First-principles data

crystal & space group & functional & bulk modulus [GPa] \\
\hline
MgW$_2$O$_6$ & Pmn2$_1$, orthorhombic & r²SCAN+U & 141 \\